Simulation summary

gaseous Si(GeH3)(OMe)3 (name: (germyl)trimethoxysilane) was studied in r2SCAN-D4//ωB97X-D3(BJ) (remark: not checked against measurements; the ion is at best metastable), where its adiabatic electron affinity equals -0.36 eV and its anion vertical detachment energy equals 1.00 eV.